Simulation summary

[GGA-PBEsol] Mg2PbS3 (P-3m1): formation enthalpy = -1.14 eV per atom
[GGA-PBEsol] Sr2Mo2NO5 (P4/mmm): mean atomic volume = 12.3 Å³/atom
[BEEF-vdW] PtAl4Ge (P4/mmm): formation enthalpy = -0.39 eV per atom
[GGA-PBEsol] AuSn4InSb4 (P2), -0.5% uniaxial strain parallel to [001]: mean atomic volume = 26.4 Å³/atom
[r²SCAN] SrPtGa2Si (I4mm): mean atomic volume = 19.8 Å³/atom
[LAK] Co7Sn (Fm-3m) (remark: doubtful): density of electronic states g(E) within roughly 0.2 eV on either side of the Fermi level = 0.665 states/eV per atom
[GGA-PBEsol] Lu3ScGe4 (Cm): density of electronic states g(E) within roughly 0.2 eV on either side of the Fermi level = 0.446 states/eV per atom
[SCAN] KTlCdHfS4 (I222): calculated bandgap energy = 3.13 eV
[BLYP] PtNiGeSi (Pm): mean atomic volume = 15.7 Å³/atom
[GGA-PBEsol] MnCrSi2 (P21): net spin moment = 0.39 μB per atom
[r²SCAN] SnPbGe4Si10 (Amm2), under biaxial strain of -0.75% in the (010) plane: calculated bandgap energy = 0.52 eV
[TPSS] Ti3Pd3GeSi2 (Imm2): calculated bandgap energy = 0.70 eV